Crystal & Case & Method & Remark & Result \\
\hline
Ir deposition on an Ir(111) substrate by thermal ALD with sequential exposures to IrCl(CO)₃ and then N₂H₄ & doses: 10 Pa for 2 s then 100 Pa for 10 s, with 5 s purges & a mean-field microkinetic model on r²SCAN+rVV10//rev-vdW-DF2 (worse than guessing on published processes) & this model missed its lab check; the model has no sink for the precursor's carbon, so any that stays limits growth; no growth of Ir; that may be false, as this functional puts deposition too far uphill; not yet steady & net Ir deposition per ALD cycle at 100 °C 0.028 atoms/nm² \\
thermal ALD of IrSi on Si-terminated IrSi(011) (axes b < a < c) from Ir(C2H4)2Cp, then Si2H6 & doses: 10 Pa for 2 s then 100 Pa for 10 s, with 5 s purges & a mean-field microkinetic model on r²SCAN+rVV10//rev-vdW-DF2 (worse than guessing on published processes) & this model missed its lab check; growth from the precursor alone may be false; the model has no sink for the precursor's carbon, so any that stays limits growth; no growth of IrSi, with solid C favoured; that may be false, as this functional puts deposition too far uphill & net Ir deposition per ALD cycle at 300 °C 0.00 atoms/nm²; net Si deposition per ALD cycle at 300 °C 0.0071 atoms/nm² \\